Computed values

diamond cubic Si (space group Fd-3m), Co on Si's site, charge -1, spin 1, about Cs symmetry, nucleus: Co with 4 Si at 2.31 to 2.33 Å, part of the defect and with the most spin; HSE06 hybrid DFT (remark: transition-metal guests' couplings missed their lab check; the orbital term is left out, and may be large); isotropic ⁵⁹Co hyperfine coupling a: -73.0 MHz; axial ⁵⁹Co hyperfine coupling b (A∥ = a + 2b): -29.8 MHz
monoclinic hafnium dioxide (space group P21/c), interstitial Co atom, charge 0, spin 1/2, about C1 symmetry, nucleus: Co with 4 O at 1.92 to 2.16 Å and 5 Hf at 2.60 to 2.75 Å, part of the defect and with the most spin; DD-PBE0 on HSE06 geometries (remark: transition-metal guests' couplings missed their lab check; the orbital term is left out, and may be large); isotropic ⁵⁹Co hyperfine coupling a: -415 MHz; axial ⁵⁹Co hyperfine coupling b (A∥ = a + 2b): 78.2 MHz
gallium(III) nitride, Co substituting for Ga, charge -1, spin 3/2, about C3v symmetry, nucleus: Co with 4 N at 2.02 to 2.03 Å, part of the defect and with the most spin; DD-PBE0 on HSE06 geometries (remark: transition-metal guests' couplings missed their lab check; the orbital term is left out, and may be large); isotropic ⁵⁹Co hyperfine coupling a: -114 MHz; axial ⁵⁹Co hyperfine coupling b (A∥ = a + 2b): -2.23 MHz
4H-SiC (space group P63mc), Co on Si's site, 4H polytype, charge -1, spin 2, on the hexagonal site of Si, about Cs symmetry, nucleus: Co with 4 C at 1.98 to 2.00 Å, part of the defect and with the most spin; r2SCAN on HSE06 geometries (remark: transition-metal guests' couplings missed their lab check; the ground state is unsure; the orbital term is left out, and may be large; in a test radical the isotropic part was over 25% off the all-electron value); isotropic ⁵⁹Co hyperfine coupling a: -63.3 MHz; axial ⁵⁹Co hyperfine coupling b (A∥ = a + 2b): 36.4 MHz
β-Ga2O3 (space group C2/m), Co on Ga's site, charge -1, spin 3/2, on the Ga site with 6 O at a mean 2.00 Å, about Cs symmetry, nucleus: Co with 6 O at 2.00 to 2.18 Å, part of the defect and with the most spin; PBEsol on HSE06 geometries (remark: transition-metal guests' couplings missed their lab check; the orbital term is left out, and may be large); isotropic ⁵⁹Co hyperfine coupling a: -146 MHz; axial ⁵⁹Co hyperfine coupling b (A∥ = a + 2b): -28.5 MHz
c-indium sesquioxide, Co substituting for In, charge +1, spin 1/2, on the In site with 6 O at a mean 2.18 Å, about S6 symmetry, nucleus: Co with 6 O at 1.94 Å, part of the defect and with the most spin; PBEsol on HSE06 geometries (remark: transition-metal guests' couplings missed their lab check; the orbital term is left out, and may be large); isotropic ⁵⁹Co hyperfine coupling a: -94.2 MHz; axial ⁵⁹Co hyperfine coupling b (A∥ = a + 2b): 134 MHz